Simulation summary

Calculations on NiSeSi in #29 with r2SCAN+rVV10 (remark: without LO-TO splitting) yield a highest Γ-point phonon frequency of 383 cm-1.
With PBEsol, we obtain for ScNiAs in F-43m a computed minimum direct energy gap of 1.27 eV.
With r2SCAN+rVV10, we obtain for Br6Cu2RbRh in #162 a V/N of 30.3 Å^3/atom.
Calculations on CaSnF6 in R-3 with r2SCAN yield a ρ_calc of 3.32 g/cm^3, a ΔE vs. competing phases of -90 meV/atom and an atomization energy per atom of 4.65 eV/atom.
Calculations on Lu2RhIn8 in P4/mmm with r2SCAN yield a ρ_calc of 9.07 g/cm^3, a ΔE vs. competing phases of -2 meV/atom, an atomization energy per atom of 3.48 eV/atom and an electronic DOS g(E_F) of 0.38 per eV per atom.
Calculations on BaSiZn in #194 with r2SCAN+rVV10, for the best-conducting or the mean polarisation yield a lowest plasmon energy for the electric field along the most conductive direction or averaged over directions of 10.81 eV.
With HSE06+D3, we obtain for ScMgAsSe in P4/mmm a magnetization M of 0.00 μ_B/atom.
Calculations on BClF3Hg3 in #8 with r2SCAN+rVV10 yield a minimum plasma frequency over polarization directions of 0.12 eV, a flat-surface solar absorptance of 57 %, a LSPR quality factor −ε′/ε″ (λ = 633 nm) of 0.00 and a spectral reflectance at 633 nm of 41 %.
Calculations on B3Be2O24P7 in #21 with HSE06, on the structure from r2SCAN+rVV10, of the electrons alone, at long wavelengths yield a n (HSE06) of 1.455 and a HSE06 birefringence of 0.009.
With HSE06, we obtain for Pd2TeCl2 in C2/c a computed minimum direct energy gap of 1.26 eV.
With a learned potential, quasi-harmonic to first order, on a structure that the potential relaxed and DFT didn't, we obtain for Zr5Bi3P in P63/mcm a mean linear thermal expansivity at 300 K calculated with a machine-learned force field (MLFF) of 10.6 10⁻⁶/K, an average coefficient of linear thermal expansion between 300 and 1000 K from a machine-learned interatomic potential of 10.9 10⁻⁶/K, a thermodynamic Grüneisen parameter at 300 K computed with a machine-learned interatomic potential of 1.92, a thermal pressure coefficient αK_T at 300 K (MLIP) of 3.49 MPa/K, an axial thermal expansivity along a at T = 300 K using a machine-learned force field of 8.3 10⁻⁶/K and a linear thermal expansion coefficient along the b axis at 300 K from a machine-learned potential of 8.3 10⁻⁶/K.
Calculations on Ba2FGaO3 in #107 with r2SCAN+rVV10 yield a magnetization M of 0.00 μ_B/atom.